Calculated properties

AlSBr (Pmn21), on the lattice of GaSBr / rVV10 / calculated direct gap E$_{g}$,dir: 2.667 eV
TiVC (Pmn21) / BEEF-vdW / ΔE$_{f}$: -0.56 eV per atom